Calculated properties

HSE06+D3(BJ) predicts that Bi$_3$SbS$_4$Br$_4$ (P1, No. 1) ((100) plane strained biaxially by +2.4%) has a volume of 26.8 Å^3/atom.

r2SCAN predicts that Cd2SeS (P-4m2) has a volume of 27.1 Å^3/atom.